DFT results

Crystal; Case; Theory; Remark; Result
AlMe2(OiPr) adsorbed on bare β-Si3N4(0001); coverage 0.67 per nm², reacted: split into Al (on N), 2 × CH3 (on Si) and C3H7O (on Si), 2 Al-C and 1 Al-O bonds opened; r2SCAN+rVV10; "not checked against measurements; counts from the monomer, though the vapour can be largely dimers; the surface is metastable, as it has a lower form; other products may be lower"; reaction energy for chemisorption from the gas, with reaction at the surface (negative = exothermic) -7.83 eV
reaction Ni(EtCp)2(g) + 14 H2O2(g) → Ni(s) + 14 CO2(g) + 23 H2(g); -; ωB97M(2) with measured sublimation enthalpies; the same calculation in ωB97M-V missed its lab check; reaction enthalpy at 298 K -39.01 eV